antipolar Pbca-ZrO2 with 3.12% of the host cations replaced by magnesium and 1.56% of the oxygen sites left vacant to compensate, lattice-matched to the polar phase's (001) plane under +1% biaxial strain, own minimum-energy orientation, cation disorder from a single Zr31MgO63 SQS by r2SCAN+rVV10 => volume per cation site 33.92 Å³, mean in-plane stress (positive if tensile) 2.9 GPa
H2O on α-cristobalite SiO2 (101) with 4.9 Si-H groups per square nanometre, adsorbed without dissociation, 0.61/nm² by r2SCAN+rVV10 (remark: not checked against measurements) => adsorption energy (negative if bound) -0.28 eV
amorphous Si3N4 with 4.3×10¹⁴ cm⁻² NH2 and 4.3×10¹⁴ cm⁻² NH, reaction Ru(tmm)(CO)3 → Ru(tmm)(CO)2* + CO (Ru(tmm)(CO)3 = tricarbonyl(trimethylenemethane)ruthenium) at a full inhibitor layer of trichloro(propyl)silane (bound by Si(nPr)Cl3 + H* → SiC3H7Cl2* + HCl; 2.6 per nm²), 1.16 nm² surface unit cell, gas-phase pressure of 10 Pa by transition-state theory on rev-vdW-DF2//r2SCAN+rVV10 (remark: not checked against measurements; a higher saddle may lie on the way; from a constrained structure, not a true saddle; its edge-sharing tetrahedra may be unusually reactive; one patch of a glass that a learned potential made; the slab has a lower form; with estimated vibrations) => log10 of the net rate per site in s⁻¹, ignoring competing reactions (150 °C) -24.9, log10 of the net rate per site in s⁻¹, ignoring competing reactions (250 °C) -20.2, log10 of the net rate per site in s⁻¹, ignoring competing reactions (350 °C) -17.0
reaction Al(acac)(CH3)* → Al(acac)* + CH3* on Mo(111), acac: acetylacetonate by optB88-vdW//rev-vdW-DF2 (remark: the same calculation in rev-vdW-DF2 missed its lab check) => activation barrier from the adsorbed reactant 0.67 eV